| crystal | space group | method | result |
|---|---|---|---|
| Cs2Ti2O5 | C2/m | r2SCAN meta-GGA | r2SCAN band gap before spin-orbit correction 3.91 eV |
| BaSn2O3 | C2 | r2SCAN meta-GGA | rate of change of the band gap with pressure -18.7 meV/GPa; calculated hydrostatic deformation potential of the gap (dE_g/dlnV) 0.74 eV; calculated volume deformation potential of the minimum direct band gap 1.35 eV; bulk modulus of elasticity 39.6 GPa |
| C5H11Cl2O3V | P-1 | HSE06 hybrid DFT | calculated smallest valence-to-conduction band separation at the same k-point 3.44 eV; calculated band gap in the presence of spin-orbit coupling 3.41 eV |
| CaCuF5 | C2/c | HSE06 hybrid DFT | calculated smallest valence-to-conduction band separation at the same k-point 3.58 eV |